Simulation summary

We ran LAK on In3AsSb2 (space group I-4m2) (remark: doubtful: it includes the strain energy of another functional's geometry) and found that its energy of formation is -0.4 eV per atom. When HfZrS2TeSe (space group C2) is calculated with rSCAN (remark: doubtful: it includes the strain energy of another functional's geometry), the energy of formation is -1.2 eV per atom. Measurements on WN (phase not stated) find a formation enthalpy of -24 kJ/mol. We ran PET-OMAD-S (machine-learned potential) on tungsten mononitride (space group P6_3mc) and found that its energy of formation is -0.2 eV per atom. We ran PBE on Hf2CSi (space group Pmn2_1) (remark: doubtful: it includes the strain energy of another functional's geometry) and found that its energy of formation is -0.5 eV per atom. When TiZrNTe2 (space group R3m) is calculated with r2SCAN (remark: doubtful: it includes the strain energy of another functional's geometry), the energy of formation is -1.1 eV per atom. When sodium tetraiodoaluminate (space group Pnma) is calculated with PBE (remark: doubtful: it includes the strain energy of another functional's geometry), the energy of formation is -1.0 eV per atom. When Fe2PtPd (space group Pmmm) is calculated with PBEsol, the energy of formation is -0.1 eV per atom. When Cu7AuAg4Sn4 (space group P-43m) is calculated with r2SCAN, the energy of formation is 0.1 eV per atom. We ran r2SCAN on AgBiMo2O8 (space group I-4) (remark: doubtful: it includes the strain energy of another functional's geometry) and found that its energy of formation is -1.8 eV per atom. We ran optB88-vdW on GeSb2S2Te2 (space group R3m) (remark: doubtful: it includes the strain energy of another functional's geometry) and found that its energy of formation is -0.3 eV per atom. We ran PBE+D3(BJ) on SnPtSe4 (space group C2/m) and found that its energy of formation is -0.4 eV per atom. We ran PBEsol on NbV2C3 (space group Immm) and found that its energy of formation is -0.5 eV per atom. We ran MACE-MPA-0 (machine-learned potential) on In2AlGaP4 (space group Cm) and found that its energy of formation is -0.4 eV per atom. We ran r2SCAN on Ge4Bi3SbTe10 (space group Pm) and found that its energy of formation is -0.1 eV per atom. When ordered Al0.5Ga0.5P (space group Cm) is calculated with PBE (remark: doubtful: it includes the strain energy of another functional's geometry), the energy of formation is -0.4 eV per atom. We ran PBE on WSiGe (space group Pmmn) and found that its energy of formation is -0.1 eV per atom.